Computed values

| compound | symmetry | system | method | remark | result |
|---|---|---|---|---|---|
| CdSiO3 | C2/m | (100) biaxial strain, ε = -3% | GGA-PBE | doubtful | reciprocal of the direction-averaged inverse hole effective mass 2.132 m0; strain energy E_s 15.47 meV/atom |
| GaCuLa4O8 | C2/m | - | revPBE+D3(BJ) | doubtful | reciprocal of the direction-averaged inverse hole effective mass 1.231 m0 |
| LiSiNO | Pca2_1 | [010] axis strained uniaxially by -2.4% | vdW-DF-C09 | - | reciprocal of the direction-averaged inverse hole effective mass 2.071 m0; strain energy E_s 2.774 meV/atom; σ (uniaxial, tension positive) -3.734 GPa |
| BiTeCl | P63mc | -0.75% uniaxial strain along [0001] | r²SCAN+SOC | - | reciprocal of the direction-averaged inverse hole effective mass 0.427 m0 |
| Hf2InLiO6 | Pmm2 | external pressure of 6 GPa | rev-vdW-DF2 | doubtful | reciprocal of the direction-averaged inverse hole effective mass 2.496 m0 |
| cubic TiBaO3 | - | [110] axis strained uniaxially by -3.6% | GGA-PBEsol | doubtful | reciprocal of the direction-averaged inverse hole effective mass 0.564 m0 |
| ordered Hf0.5Zr0.5O2 | I4_1/a | [001] axis strained uniaxially by -1.2% | GGA-PBEsol | doubtful | reciprocal of the direction-averaged inverse hole effective mass 1.666 m0 |
| ZrPbO2Se | P4/mmm | external pressure of 5 GPa | GGA-PBEsol | - | reciprocal of the direction-averaged inverse hole effective mass 0.169 m0 |